Compound & System & Theory & Remark & log10 of the bimolecular rate constant in cm³/(molecule·s) at 100 °C (high-pressure limit) & log10 of the bimolecular rate constant in cm³/(molecule·s) at 200 °C (high-pressure limit) & log10 of the bimolecular rate constant in cm³/(molecule·s) at 300 °C (high-pressure limit) & log10 of the bimolecular rate constant in cm³/(molecule·s) at 400 °C (high-pressure limit) \\
\hline
addition reaction MoO$_2$Cl$_2$ + SiH$_4$ → MoO(SiH$_3$)(OH)Cl$_2$ in the gas phase & - & transition-state theory with Eckart tunneling on ωB97M-V//ωB97X-D3(BJ) & not checked against measurements; may be far slower at low pressure & -37.6 & -32.5 & -29.1 & -26.7 \\
homogeneous gas-phase protolytic reaction between TaCl$_5$ and H$_2$O$_2$ producing Ta(OOH)Cl$_4$ and HCl & - & transition-state theory with Eckart tunneling on ωB97M-V//ωB97X-D3(BJ) & this method missed its lab check on rates & -16.1 & -15.6 & -15.3 & -15.0 \\
the gas-phase protolysis SiH2I2 + HCl → SiHClI2 + H2 & - & transition-state theory with Eckart tunneling on ωB97M-V//ωB97X-D3(BJ) & this method missed its lab check on rates & -35.1 & -30.4 & -27.3 & -25.1 \\
gas-phase reaction H2O + cyclo[OSiH2OSiH2OSiH2OSiH2] → HOSiH2OSiH2OSiH2OSiH2OH & second reactant: a molecular model of a siloxane ring of four Si; surface modeled: silica & transition-state theory with Eckart tunneling on ωB97M-V//ωB97X-D3(BJ) & not checked against measurements & -28.6 & -25.4 & -23.3 & -21.7 \\
gas-phase reaction HfCpCl3 + Si(OOH)(OSiH3)3 → Hf(OOSi(OSiH3)3)CpCl2 + HCl & second reactant: a molecular model of a hydroperoxide; surface modeled: silica & transition-state theory with Eckart tunneling on PBE0-D3(BJ)//ωB97X-D3(BJ) & not checked against measurements; another of the model's groups binds in the highest saddle, which may lie too low; overstated, as the saddle lies below the reactants & -16.3 & -16.7 & -16.9 & -17.0 \\
the gas-phase reaction Mo(CO)5 + HOSiH2OSiH2OH → MoH(OSiH2OSiH2OH)(CO)5 & second reactant: a molecular model of a pair of neighbouring silanols; surface modeled: silica & transition-state theory with Eckart tunneling on r²SCAN-D4//ωB97X-D3(BJ) & not checked against measurements; a proton relay through the neighboring OH wasn't searched, and can be far lower & -24.0 & -22.3 & -21.1 & -20.2 \\
the gas-phase silylation Zn(C2H5)2 + SiHCl3 → Zn(SiCl3)(C2H5) + C2H6 & - & transition-state theory with Eckart tunneling on ωB97M-V//ωB97X-D3(BJ) & not checked against measurements & -34.3 & -30.4 & -27.7 & -25.8 \\
the gas-phase reaction HfCpCl3 + Si(NH2)4 → Hf(NHSi(NH2)3)CpCl2 + HCl & second reactant: a molecular model of an amino group; surface modeled: silicon nitride & transition-state theory with Eckart tunneling on PBE0-D3(BJ)//ωB97X-D3(BJ) & not checked against measurements; the pair has a much lower bound form, so the molecule may stay on the site instead; another of the model's groups binds in the highest saddle, which may lie too low & -15.9 & -16.0 & -16.2 & -16.3 \\